Simulation summary

Q: What does PBEsol give for a neutral C interstitial in CrRh6Sn (P4/mmm) (32-atom cell)?
A: The average DOS within approximately ±0.4 eV of the Fermi level is 0.781 states/eV per atom, the spin polarisation of the electronic states near the Fermi level is 18.14 % and the largest local spin magnetic moment μ_spin is 1.137 Bohr magnetons.

Task: estimate the HSE06 result for the (100) surface of Sc2Y2CSb2 (#139) (4.4 Å film).
Answer: WF 3.27 eV

Task: estimate the LAK result for Hf5Si3 (#193).
Answer: average DOS within approximately ±0.4 eV of the Fermi level 0.442 states/eV per atom

Q: What does PBEsol give for the (100) surface of In4GeS3 (#59) (8.3 Å film)?
A: The average DOS within approximately ±0.2 eV of the Fermi level is 0.505 states/eV per atom.

Task: estimate the r²SCAN result for ordered MgIn0.75Ga0.25 (#123).
Answer: unit-cell parameter a 3.207 Å, unit-cell edge length c 16.88 Å, theoretical density 4.891 g cm⁻³, average nearest-neighbor distance 3.062 Å and min. internuclear distance 2.891 Å

Task: estimate the r²SCAN result for Zn9Ag2Ca (#12).
Answer: average DOS within approximately ±0.4 eV of the Fermi level 0.210 states/eV per atom

Q: What does HSE06+D3 give for Sn2ZrS4Se2 (#12)?
A: The mean interlayer spacing ⟨d⟩ is 6.192 Å.

Task: estimate the r²SCAN result for Cl substituting for N (site 3 of 3) in TaNbCN (P3m1) (1 in 12).
Answer: substitution energy 4.88 eV

Q: What does PET-OMat-S (machine-learned potential) give for Ni2Pt (#141)?
A: The mean atomic volume is 12.5 Å³/atom.

Q: What does PBEsol give for the (001) surface of YRe4Si2 (P42/mnm) (4.1 Å film)?
A: The WF is 4.40 eV.

Task: estimate the PET-OMAD-S (machine-learned potential) result for AlAgYLa (#216).
Answer: K0 58 GPa

Q: What does PET-MAD-S 1.6 (machine-learned potential) give for AgFrF5 (#12)?
A: The formation energy is -1.75 eV atom⁻¹.

Task: estimate the PBEsol result for a Ta_Nb center (site 2 of 2) in Nb2HfSi2C5 (#8) (1 in 6).
Answer: average DOS within approximately ±0.4 eV of the Fermi level 0.334 states/eV per atom

Task: estimate the r2SCAN+D3(BJ) result for a sheet of Li2HOCl (P4mm) (3 layers).
Answer: energy of cleavage 1.83 J/m2

Task: estimate the HSE06 result for the (11-20) surface of SnMnTl2Cl6 (#148) (3.7 Å film) (remark: not the ground state).
Answer: CBM depth below vacuum 3.74 eV

Q: What does r²SCAN give for a Bi_Sn center in SnCa4P (#123) (1 in 4)?
A: The unit-cell parameter a is 5.059 Å, the unit-cell edge length c is 7.217 Å, the mean dopant-site bond length (CN = 8) is 3.240 Å and the relative change in mean atomic volume is -0.221 %.